Computed values

revPBE predicts that tetragonal Mg$_2$PdZn (P4/mmm, tetragonal) (-0.5% uniaxial strain along [001]) has a density of states N(E) averaged over approximately E$_F$ ± 0.2 eV of 0.305 states/eV per atom, an energy relative to the unstrained structure of 0.090 meV/atom and a uniaxial stress (tension positive) of -0.306 GPa. DFT (PBE) gives B2 TiRu (Pm$\bar{3}$m, cubic) (at 1.5 GPa) a density of states N(E) averaged over approximately E$_F$ ± 0.2 eV of 0.271 states/eV per atom, an avg. Fermi velocity v$_F$ of 6.388 10⁵ m/s, a Drude plasma energy ħω_p averaged over directions of 4.762 eV and a ρ$_{0λ}$ averaged over transport directions of 15.35 10⁻¹⁶ Ω m².